Calculated properties

Q: What does r2SCAN+SOC give for monoclinic B2Si3GeP2 (C2, no. 5) (remark: doubtful: it includes the strain energy of another functional's geometry)?
A: The ΔE_mix vs. I-42d BSi2P and I-42d BGe2P is 1.481 meV/atom.